DFT results

| compound | system | theory | remark | log10 of the Cu(111)/HfO2 uptake rate ratio at 150 °C | log10 of the Cu(111)/HfO2 uptake rate ratio at 250 °C |
|---|---|---|---|---|---|
| bare Cu(111) versus amorphous HfO2 with 6.7 OH per nm² | initial uptake of (cyclopentadienyl)tris(dimethylamido)hafnium after the inhibitor iodoethane (100 Pa; a layer with a one-molecule gap in each cell wherever it stays), precursor at 10 Pa | transition-state theory on optB88-vdW//r²SCAN+rVV10 (no better than guessing on published processes) | r2SCAN+rVV10 missed its lab check on sticking probabilities; first steps on ideal surfaces, not a film's selectivity; one patch of a glass that a learned potential made; this approach missed its lab check on selectivity | -0.1 | -0.5 |